Calculated properties

[HISS] threefold-coordinated Si atom with one dangling bond and three C neighbours, near the interface between SiO2 and 4H-SiC(11-20), 0.8 Å into the 4H-SiC from interface 2, total charge 0, reaction: Si• + H2 → Si-H + H (remark: one path at one site in one model; the H2 is bound to the site; the same calculation in HSE06 missed its lab check): E_IS − E(DB⁰) − E(H2, gas) = 1.19 eV, transition-state energy, E_TS, with the bare neutral dangling bond and H2 in the gas phase as the energy zero = 1.30 eV, E_FS − E(DB⁰) − E(H2, gas) = 1.20 eV, reaction energy referenced to isolated reactants, with the products fully separated = 0.77 eV